Task: estimate the r2SCAN+D3(BJ) result for ZrSeS2 (Pm).
Answer: unit-cell edge length a 5.245 Å, unit-cell parameter b 3.678 Å, c lattice constant 9.255 Å, calculated density 4.397 g/cm^3, nearest-neighbor distance averaged over all atoms 2.389 Å and β (conventional cell) 97.67 degrees